Computed values

Al2O7Sb2Sr in R32, #155
functional: time-dependent r²SCAN
main EELS peak energy (TDDFT): 20.2 eV

zircon-type BNbO4
functional: time-dependent r²SCAN
main EELS peak energy (TDDFT): 28.6 eV

RuB2 in Pmmn
functional: time-dependent LDA
main EELS peak energy (TDDFT): 27.6 eV

Mo2B (dimolybdenum boride) in Cmcm, #63
functional: time-dependent LDA
main EELS peak energy (TDDFT): 25.7 eV

Be5Pt in F-43m, #216
functional: time-dependent LDA
main EELS peak energy (TDDFT): 22.2 eV

CaCl2 in P42/mnm
functional: time-dependent LDA
main EELS peak energy (TDDFT): 18.7 eV

BeP8 in P-31m, #162
functional: time-dependent LDA
main EELS peak energy (TDDFT): 20.6 eV

NbTc in Pm-3m, #221
functional: time-dependent LDA
main EELS peak energy (TDDFT): 24.0 eV

BBeRh in Pmn2_1, #31
functional: time-dependent LDA
main EELS peak energy (TDDFT): 24.7 eV

Cl4CuEu in Fddd, #70
functional: time-dependent LDA
main EELS peak energy (TDDFT): 20.1 eV

VOs in Pm-3m
functional: time-dependent r²SCAN
main EELS peak energy (TDDFT): 27.3 eV

BNbRu3 in Pm-3m, #221
functional: time-dependent LDA
main EELS peak energy (TDDFT): 25.9 eV